DFT results

Within HSE06, the (010) facet of SnO (tin oxide) in Pmn2_1 (outermost layer Sn, subsurface O, from the bulk band edges) is found to have an E_vac − E_VBM of 5.30 eV. In the lab, SnO (P4/nmm) shows an ionisation energy of 4.65 eV (film, p-type, measured in air, photoelectron spectroscopy in air).

Within r2SCAN, the (11-21) facet of intermetallic ThRhSn in P-62m (outermost layer 2 Rh, subsurface 2 Th and, on the other side, outermost layer RhSn, subsurface Th) is found to have a mean E_surf of 1.20 J/m2 and a mean direction-averaged surface stress (tensile positive) of 1.8 N/m.